Q: What does BLYP give for TaCo4Al3 in I4/mmm?
A: The DOS near EF (about ±0.2 eV) is 0.438 states/eV per atom, the spin polarization near the Fermi level is 32.40 % and the highest spin magnetic moment among all atomic sites is 0.485 μ_B.

Task: estimate the PBEsol result for a neutral Sc vacancy (3-fold site) in Sc3Si in Pnma (32-atom cell).
Answer: DOS near EF (about ±0.4 eV) 1.291 states/eV per atom

Task: estimate the PBEsol result for MoIr₃O₈ in R3̄.
Answer: DOS near EF (about ±0.4 eV) 0.375 states/eV per atom

Q: What does PBEsol+D3(BJ) give for the (010) surface of InAlTe3 in Cc (19.3 Å film)?
A: The calculated minimum direct energy gap is 1.111 eV.

Q: What does r²SCAN give for the (112̄0) surface of BaZrNb₂O₈ in P3̄m1 (8.8 Å thick)?
A: The average distance from each atom to its closest neighbor is 1.887 Å, the film thickness (nucleus to nucleus) is 8.583 Å and the minimum atomic pair distance r_min is 1.740 Å.

Task: estimate the PBEsol result for the (001) surface of MnCu₂Zn₆ in C2/m (11.3 Å thick) (remark: not the ground state).
Answer: DOS near EF (about ±0.2 eV) 0.466 states/eV per atom and highest spin magnetic moment among all atomic sites 3.111 μ_B

Q: What does PBEsol give for the (010) surface of AgAlS₂ in Pna2₁ (7.9 Å thick)?
A: The specific surface energy is 0.50 J m⁻².

Q: What does PET-OMat-S (machine-learned potential) give for ZrNb₃CN₃ in P3m1?
A: The atomic volume is 11.3 A^3/atom.